DFT results

DFT-r2SCAN run on Hf3ZrNb2Al2 (Pm), (10-1) surface finished: surface formation energy = 2.07 J/m2
DFT-HSE06 run on BaWNF5 (Pna21) finished: computed energy band gap = 5.25 eV
r2SCAN+rVV10 run on MgTe2 (Pbca), temperature: 300 finished: phonon thermal conductivity along the c axis at room temperature from r2SCAN Boltzmann transport calculations = 2.87 W/(m K)
DFT-r2SCAN run on hexagonal niobium tungsten aluminum carbide Nb2W2AlC3 (P63/mmc, no. 194) finished: elastic shear modulus = 130 GPa, Young's modulus = 332 GPa